DFT results

[r2SCAN-L] orthorhombic perovskite KNbO3, +3% shear strain between [001] and [100] (remark: doubtful): hole effective mass m_h* harmonically averaged over directions = 1.706 mₑ
[GGA-PBEsol] tetragonal AgAlGeO4 in #82, -2.4% biaxial strain in the (001) plane: calculated energy band gap = 0.72 eV
[MACE-MPA-0 (machine-learned potential)] monoclinic Sc4SiGeSe2 in #10: E_f = -1.21 eV atom⁻¹
[r2SCAN+rVV10] rhombohedral PtNi3O6 in #146 (remark: not the ground state): net magnetization = 0.40 Bohr magnetons per atom
[HISS+SOC] triclinic PdPt3Si4 in #2, -1.5% uniaxial strain along [100]: near-Fermi-level density of states (DOS, window half-width ≈ 0.4 eV) = 0.195 states/eV per atom
[GGA-PBEsol] monoclinic NiAg5In4 in #12, +1.2% biaxial strain in the (001) plane: near-Fermi-level density of states (DOS, window half-width ≈ 0.2 eV) = 0.445 states/eV per atom, average in-plane stress (tensile positive) = 1.200 GPa
[HSE06+D3] triclinic C8H8O2Te2 in #2: calculated min. direct gap = 1.281 eV
[EAM (force field)] trigonal PdNi2 in #164: cell volume per atom = 12.5 Å3/atom